Simulation summary

At the r2SCAN's harmonic phonons level, the zinc indium gallium selenide ZnInGaSe₄ [I4̄] shows a band-gap ZPR (fixed lattice, r2SCAN phonons) of -68 meV and a band gap renormalization at 300 K (fixed lattice, r2SCAN phonons) of -180 meV.